Computed values

1. VPtS4 (C2/m): PBE+D3(BJ) ΔEf -0.6 eV per atom
2. ordered In0.5Ga0.5Se0.5Te0.5 (C2): revPBE (remark: doubtful: it includes the strain energy of another functional's geometry) ΔEf -0.3 eV per atom